Computed values

Task: estimate the MS0 result for the (110) surface of TaMoO4 in I41md (9.7 Å film).
Answer: WF 5.16 eV

Task: estimate the HSE06 result for the (11-20) surface of FrLuS2 in R-3m (6.0 Å film).
Answer: electron affinity (EA) 1.77 eV

Q: What does PET-OMat-S (machine-learned potential) give for a sheet of MoTe2?
A: The E_f is -0.28 eV per atom.

Task: estimate the PET-MAD-S 1.6 (machine-learned potential) result for a (101) slab of V5S4 in I4/m, No. 87 (8.8 Å thin film).
Answer: surface energy γ 1.60 J/m^2